DFT results

With r2SCAN shifted to the HSE06 gap with spin–orbit coupling, we obtain for cubic ordered Mg0.75Cd0.25Po (P-43m) a long-wavelength index of refraction of 2.80, an ion-clamped dielectric constant of 7.82, a RI at 589 nm of 3.09, a photon energy hν at the 1 per micron onset of direct absorption of 0.79 eV, a calculated energy difference ΔE (absorption onset minus band gap) of 0.08 eV and a photon energy hν at the 10 per micron onset of direct absorption of 2.16 eV.